First-principles data

gas-phase dissociative electron attachment e⁻ + YCl2(OSiMe3) → YCl(OSiMe3) + Cl⁻
functional: PBE0-D3(BJ)//ωB97X-D3(BJ)
remark: not checked against measurements
thermochemical threshold energy at 0 K: 1.69 eV

gas-phase dissociative electron attachment e⁻ + Zr(NHtBu)(OMe)3 → Zr(OMe)3⁻ + NHtBu
functional: r2SCAN-D4//ωB97X-D3(BJ)
remark: not checked against measurements
thermochemical threshold energy at 0 K: 3.60 eV